NbO$_6$Sr$_2$Zr [P4/mmm] by PBE (remark: without LO-TO splitting) → highest Γ-point phonon frequency 736 cm^-1
Hf$_2$IPSi$_2$ [P4mm] by LDA (remark: doubtful) → density of states N(E) averaged over approximately E$_F$ ± 0.2 eV 0.198 states/eV per atom
SSeZn$_2$ [P3m1], under biaxial strain of +1.5% in the (0001) plane by LDA → static relative permittivity 9
CdFe$_2$O$_4$ [I4$_1$/amd], +1.5% shear deformation between [110] and [001] by PBEsol → max. atomic spin moment m$_s$ 3.656 Bohr magnetons, strain energy 0.464 meV atom⁻¹, shear stress τ 0.865 GPa
CaZn2Si2 [P4/nmm] by PBEsol → formation energy from the elements -0.3 eV/atom
Nb3CN2 [C2/m] by PET-OMAD-S (machine-learned potential) → bulk modulus K 288 GPa
CdS$_2$Zn [P3m1], in the unit cell of CdZnSe$_2$ by PBE0 → calculated E$_{gap}$ 2.6 eV
Co$_2$Fe$_3$Ni [P4/mmm], under biaxial strain of +3% in the (001) plane by MEAM (force field) → volume per atom 12 A^3/atom
InBN2 [P3m1] by HSE06 → calculated E$_{gap}$ 0.9 eV
MoPt2-type Ni$_2$V by rev-vdW-DF2 → density of states N(E) averaged over approximately E$_F$ ± 0.2 eV 0.868 states/eV per atom, Fermi-surface average of v$_F$ 3.486 10⁵ m/s
Li3In2Bi2 [C2/m] by PBE → calculated E$_{gap}$ 0.0 eV
Tm₂NiIn₈ [P4/mmm] by PBE → length of lattice vector a 4.612 Å, lattice parameter c 12.05 Å